crystal & space group & system & theory & result \\
\hline
CuRhTi₆ & I4/mmm & (100)-oriented surface, 8.5 Å film & PET-MAD-S 1.6 (machine-learned potential) & surface energy σ 2.02 J m⁻² \\
Cu₄GeMg₂S₈Si & Amm2 & - & r²SCAN & volume per atom 18.9 A^3/atom \\